* monoclinic Cd$_{3}$HgZn$_{2}$S$_{6}$ [Cm]: r2SCAN conduction-band effective mass 0.15 m0
* trigonal SrAs$_{2}$O$_{6}$ [P-31m], on the lattice of CaAs2O6: r2SCAN conduction-band effective mass 0.48 m0
* ordered WSe$_{1.5}$Te$_{0.5}$, two-dimensional crystal: RPBE conduction-band effective mass 0.43 m0
* cubic CdZnGa$_{4}$O$_{8}$ [F-43m]: MS2 conduction-band effective mass 0.21 m0
* Sb2Ge3O9, sheet: PBEsol conduction-band effective mass 5.50 m0
* orthorhombic K$_{2}$AuAs [Cmcm], -1% biaxial strain in the (001) plane: PBE conduction-band effective mass 0.29 m0
* rhombohedral LuAgH$_{2}$F$_{2}$ [R3m]: r2SCAN+D4 conduction-band effective mass 0.58 m0
* monoclinic Hf$_{2}$Sn$_{2}$S$_{7}$Se [Cm]: mBJ conduction-band effective mass 0.28 m0
* hexagonal HfSiC$_{2}$ [P6$_{3}$mc]: LDA conduction-band effective mass 0.49 m0
* cubic perovskite PbTiO$_{3}$: revTPSS (remark: doubtful) conduction-band effective mass 0.68 m0
* Sn3ZnO4 [Cm]: LDA conduction-band effective mass 0.45 m0
* tetragonal MgLaYO$_{4}$ [I4mm]: LDA conduction-band effective mass 0.52 m0
* hexagonal K$_{2}$CdZnP$_{2}$ [P-6m2]: r2SCAN conduction-band effective mass 0.11 m0
* hexagonal WSSe [P-6m2]: PBE (remark: doubtful) conduction-band effective mass 0.44 m0
* rhombohedral LaFeO3 [R-3c], at 2 GPa: PBEsol conduction-band effective mass 1.25 m0
* T1-phase NaNbO3 [Cmcm], -4.5% biaxial strain in the (001) plane: PBEsol conduction-band effective mass 0.43 m0